Computed values

Q: What does DFT (r2SCAN) give for orthorhombic Cs2ZnF4 (space group No. 63)?
A: The average volume per atom is 23.9 Å³ per atom.

Q: What does PBE linear response, mean field give for orthorhombic ReMnB (space group No. 69) (transition: Néel)?
A: The mean-field Néel temperature T_N from linear-response theory is 847 K.

Task: estimate the r2SCAN+rVV10 result for rhombohedral Fr3Bi2Cl9 (space group No. 160).
Answer: net magnetization 0.00 μ_B/atom

Task: estimate the r2SCAN+D4 result for triclinic Hg5O2I2 (space group No. 2).
Answer: average volume per atom 26.1 Å³ per atom